Calculated properties

- α-cristobalite SiO2(101) with 4.9 single silanols per nm², adsorbed product of the step O-H* + TaCl5 → O-TaCl4* + HCl, coverage 0.61 per nm²: r2SCAN on r2SCAN+rVV10 geometries (remark: the product may have lower forms) vacuum level (VL) shift due to the adsorbate, referenced to the adsorbate-free surface 0.33 eV